Computed values

When LaNiSi [I41md] is calculated with r2SCAN, the Drude plasma frequency in the a direction is 2.9 eV and the c-axis plasma frequency is 2.2 eV.
When YPd5Al2 [I4/mmm] is calculated with r2SCAN, the Drude plasma frequency is 4.1 eV, the root-mean-square Fermi velocity is 0.66 ×10⁶ m/s, the D(E_F) including both spins is 0.23 per eV per atom, the Eliashberg coupling constant λ is 0.13, the transport EPC parameter is 0.13 and the phonon energy ħω where cumulative λ_tr(ω) reaches λ_tr/2 is 15 meV.
We ran r2SCAN on Ti5Al2C3 [R-3m] and found that its Drude plasma frequency is 3.5 eV, its root-mean-square Fermi velocity is 0.45 ×10⁶ m/s, its D(E_F) including both spins is 0.30 per eV per atom, its Eliashberg coupling constant λ is 0.18, its transport EPC parameter is 0.19 and its phonon energy ħω where cumulative λ_tr(ω) reaches λ_tr/2 is 34 meV.
When La3MgNi8 [R3m] is calculated with r2SCAN, the Drude plasma frequency in the a direction is 2.3 eV and the c-axis plasma frequency is 1.5 eV.
We ran r2SCAN on Dy3Cu4Ge4 [Immm] and found that its Drude plasma frequency is 3.2 eV, its root-mean-square Fermi velocity is 0.63 ×10⁶ m/s, its logarithmic average phonon frequency ω_log is 14 meV, its λ-weighted rms phonon frequency √⟨ω²⟩ is 16 meV, its Eliashberg function moment 2∫ω α²F(ω) dω is 48 meV² and its λ-weighted median phonon energy is 14 meV.
We ran r2SCAN on CaPd2Al3 [P6/mmm] and found that its Drude plasma frequency in the a direction is 3.6 eV and its c-axis plasma frequency is 5.4 eV.
We ran r2SCAN on Sc2GeAs [Cmcm] and found that its Drude plasma frequency in the a direction is 2.3 eV, its plasma frequency along the b axis is 2.4 eV and its c-axis plasma frequency is 3.8 eV.
In the lab, Ag (Fm-3m) shows a plasma energy of 9.2 eV (Drude fit with constant interband permittivity) and an electron–phonon coupling constant of 0.13 (recommended thermodynamic lambda). When 4H hexagonal Ag is calculated with r2SCAN, the Drude plasma frequency is 9.2 eV, the root-mean-square Fermi velocity is 1.45 ×10⁶ m/s, the D(E_F) including both spins is 0.27 per eV per atom, the Eliashberg coupling constant λ is 0.15, the transport EPC parameter is 0.14 and the phonon energy ħω where cumulative λ_tr(ω) reaches λ_tr/2 is 12 meV.
We ran PBEsol+SOC on CaMgAu5 [I-4m2] and found that its Drude plasma frequency is 4.6 eV, its root-mean-square Fermi velocity is 0.66 ×10⁶ m/s, its D(E_F) including both spins is 0.35 per eV per atom, its Eliashberg coupling constant λ is 0.32, its transport EPC parameter is 0.32 and its phonon energy ħω where cumulative λ_tr(ω) reaches λ_tr/2 is 8.4 meV.
We ran r2SCAN on La3Ir2B2N3 [I4/mmm] and found that its Drude plasma frequency is 3.2 eV, its root-mean-square Fermi velocity is 0.50 ×10⁶ m/s, its D(E_F) including both spins is 0.24 per eV per atom, its Eliashberg coupling constant λ is 0.45, its transport EPC parameter is 0.41 and its phonon energy ħω where cumulative λ_tr(ω) reaches λ_tr/2 is 21 meV.
When B33 HfPt [Cmcm] is calculated with r2SCAN, the Drude plasma frequency in the a direction is 4.9 eV, the plasma frequency along the b axis is 3.5 eV and the c-axis plasma frequency is 3.7 eV.
When Mo2C [R-3m] is calculated with r2SCAN, the Drude plasma frequency in the a direction is 6.5 eV and the c-axis plasma frequency is 5.3 eV.
When TiP [P63/mmc] is calculated with r2SCAN, the Drude plasma frequency in the a direction is 3.1 eV and the c-axis plasma frequency is 2.2 eV.
When DyCd2 [P6/mmm] is calculated with r2SCAN, the Drude plasma frequency is 5.4 eV, the root-mean-square Fermi velocity is 0.64 ×10⁶ m/s, the D(E_F) including both spins is 0.66 per eV per atom, the Eliashberg coupling constant λ is 0.66, the transport EPC parameter is 0.77 and the phonon energy ħω where cumulative λ_tr(ω) reaches λ_tr/2 is 6.2 meV.
When B2 ZrRu [Pm-3m] is calculated with r2SCAN, the Drude plasma frequency is 4.8 eV, the root-mean-square Fermi velocity is 0.80 ×10⁶ m/s, the D(E_F) including both spins is 0.24 per eV per atom, the Eliashberg coupling constant λ is 0.16, the transport EPC parameter is 0.15 and the phonon energy ħω where cumulative λ_tr(ω) reaches λ_tr/2 is 22 meV.
When CrB-type ThCo is calculated with r2SCAN, the Drude plasma frequency is 5.4 eV, the root-mean-square Fermi velocity is 0.59 ×10⁶ m/s, the D(E_F) including both spins is 0.67 per eV per atom, the Eliashberg coupling constant λ is 0.47, the transport EPC parameter is 0.47 and the phonon energy ħω where cumulative λ_tr(ω) reaches λ_tr/2 is 10 meV.